Computed values

compound; system; functional; remark; in vacuo electronic energy contribution to the free energy of activation at 25 °C [kJ/mol]; contribution of implicit solvation to the free energy of activation at 25 °C [kJ/mol]; contribution of the zero-point energy change to the free energy of activation at 25 °C [kJ/mol]; thermal enthalpy term in the activation free energy at 25 °C [kJ/mol]; activation entropy term −TΔS‡ at 25 °C [kJ/mol]
aqueous cleavage of the Si-O bond of Si(CH2Cl)(OH)2-OSiH3 (a cluster model of a low-k film or a silane's monolayer) by water; extra explicit H2O: 3, medium: pure water, mechanism: associative; ωB97M-V/SMD//B3LYP-D4; this method missed its lab check; 9.1; 15.2; 15.3; -6.2; 58.7
OH⁻-mediated Ga–As bond scission in the GaAs model cluster Ga(OH)2(H2O)-AsH2 in water; 1 further explicit water, etchant at 1 mol/L, hydrolysis; ωB97M-V/SMD//B3LYP-D4; "this method missed its lab check; the metal has fewer neighbors than in many solids, so may react far more easily than its film; the metal may hold too few waters; with so few waters the separated reactants lie too high, so the etchant seems too reactive; ωB97M-V's barriers on metals are below measured ones"; 74.1; 13.5; -0.7; -2.4; 4.7
aqueous cleavage of the Ti-N bond of Ti(OOH)(OH)2-NHTi(OH)3 (a cluster model of titanium nitride in peroxide) by HCl; route starting with metal binding of the new group, in 1 M pre-associated etchant with 3 extra explicit solvent waters; ωB97M-V/SMD//B3LYP-D4; "this method missed its lab check; the metal has fewer neighbors than in many solids, so may react far more easily than its film; the metal may hold too few waters; ωB97M-V's barriers on metals are below measured ones; forms with a further bridge, which can be much lower, were left out"; 31.9; 13.2; -9.2; -2.1; 4.0
attack of OH⁻ on SiF3-OSi(CH3)3 (a cluster representing a silylated oxide or low-κ dielectric film) that breaks the Si–O bond in water; 3 additional explicit water molecules, 1 M etchant, associative mechanism; ωB97M-V/SMD//B3LYP-D4; this method missed its lab check; 85.6; -15.7; -5.5; -7.9; 18.1
the aqueous cleavage of the Si-O bond of Si(CH(CH3)2)(OH)2-OSiH3 (a cluster model of a low-k film or a silane's monolayer) by HF with H3O⁺; 3 further explicit waters, etchant at 1 mol/L, its parts already together, associative path; ωB97M-V/SMD//B3LYP-D4; this method missed its lab check; -73.2; 72.4; 9.0; -2.0; 60.8
the aqueous oxidation of the Si-H bond of Si(OH)2F-H by peracetic acid; 3 further explicit waters, etchant at 1 mol/L, multistep oxidation; ωB97M-V/SMD//B3LYP-D4; "this method missed its lab check; probably too high, as this functional overestimates saddles with a long O-O bond"; 36.8; -6.2; 7.8; -5.0; 61.4
the aqueous cleavage of the Si-O bond of Si(OSiH3)(OH)2-OH (a cluster model of SiO2) by H3PO4; 3 further explicit waters, etchant at 1 mol/L, associative path; ωB97M-V/SMD//B3LYP-D4; this method missed its lab check; -95.0; 93.6; -1.3; -2.2; 59.2
the aqueous cleavage of the Si-O bond of Si(OH)3-OAl(OH)3⁻ (a cluster model of a silicate of Al) by water (helped by H3PO4); 3 further explicit waters, etchant at 1 mol/L, associative path; ωB97M-V/SMD//B3LYP-D4; "this method missed its lab check; the metal has fewer neighbors than in many solids, so may react far more easily than its film; the metal may hold too few waters; forms with a further bridge, which can be much lower, were left out"; 110.0; -35.6; -2.0; -0.7; 0.8
splitting of Si(CH3)2(OH)–CH3 (a cluster mimicking low-k organosilica) at the Si–C bond by HF2⁻ under aqueous conditions; 3 additional explicit water molecules, 1 M etchant, direct pathway without adduct formation; ωB97M-V/SMD//B3LYP-D4; "this method missed its lab check; B3LYP-D4 and ωB97M-V disagree, so the saddle may be misplaced"; 54.8; 51.5; 2.5; 1.7; 49.0
breaking of the Mo-O bond in a cluster model of MoO3, MoO2(OH)-OMoO2OH, on reaction with F⁻ in the aqueous phase; 3 additional explicit H₂O, etchant at 1 mol L⁻¹, path starting with binding of the new group at the metal center; ωB97M-V/SMD//B3LYP-D4; "this method missed its lab check; the vibrations don't confirm a saddle; the metal has fewer neighbors than in many solids, so may react far more easily than its film; the metal may hold too few waters; ωB97M-V's barriers on metals are below measured ones; forms with a further bridge, which can be much lower, were left out"; 46.0; -16.1; -4.7; -3.0; 5.3
aqueous cleavage of the Sn-O bond of Sn(OH)3-OIn(OH)2(H2O) (a cluster model of an oxide of In, Ga, Zn or Sn, such as IGZO or ITO) by H3PO4; 3 additional explicit H₂O, etchant at 1 mol L⁻¹, path starting with binding of the new group at the metal center; ωB97M-V/SMD//B3LYP-D4; "this method missed its lab check; the metal has fewer neighbors than in many solids, so may react far more easily than its film; the metal may hold too few waters; ωB97M-V's barriers on metals are below measured ones; forms with a further bridge, which can be much lower, were left out"; 48.5; 19.3; 0.6; -0.6; 0.6
the aqueous cleavage of the Si-N bond of SiH-NH at a corner of the cage Si4(NH)6, whose other corners bear H (a cluster model of silicon nitride) by HF2⁻; 3 further explicit waters, etchant at 1 mol/L, associative path; ωB97M-V/SMD//B3LYP-D4; "this method missed its lab check; ωB97M-V's Si-N barriers are far below those from measured etch rates"; -32.1; -3.9; 16.4; 1.1; 52.0